Calculated properties

Crystal; System; Functional; Remark; Result
initially bare Si(111), with adatoms and rest atoms (2×2), after adsorbing 10.4 H per nm²; 1.53 nm² cell; r2SCAN+rVV10; "a rebuilt layer, which a real surface needn't reach; from a provisional projection"; "avg. ICOHP (Si–Si back bonds, intact), before modification, surface Si binding 1 added H -5.18 eV; average back-bond ICOHP to Si after surface modification (unbroken bonds, surface Si with 1 added H) -5.55 eV"
restructured amorphous SiO2 surface bearing OH groups following uptake of 1.4 HF per nm²; 1.45 nm^2 surface supercell; r2SCAN+rVV10; "a rebuilt layer, which a real surface needn't reach; from a provisional projection; one patch of a glass that a learned potential made"; "mean ICOHP of the intact O–Si back bonds before modification, for surface O bonded to 1 H of the added atoms -8.97 eV; mean ICOHP per intact O–Si back bond in the modified surface, surface O carrying 1 added H -9.43 eV"